GdCBr (space group No. 12) by r2SCAN+rVV10 => magnetic moment per atom 0.00 μ_B/atom
Li3BeO(PO4) (space group No. 4) by r2SCAN => magnetic moment per atom 0.00 μ_B/atom
LaTh2H6 (space group P-3m1) by r2SCAN+rVV10 => magnetic moment per atom 0.00 μ_B/atom
TlVS3 (space group P63mc) by r2SCAN+rVV10 => magnetic moment per atom 0.00 μ_B/atom
CsYCdSe3 (space group No. 63) by PBE => magnetic moment per atom 0.00 μ_B/atom
CsYHgF6 (space group No. 47) by r2SCAN => magnetic moment per atom 0.00 μ_B/atom
ScB3C (space group No. 65) by r2SCAN => magnetic moment per atom 0.00 μ_B/atom
Ba8PdTe5O24 (space group No. 160) by r2SCAN => magnetic moment per atom 0.05 μ_B/atom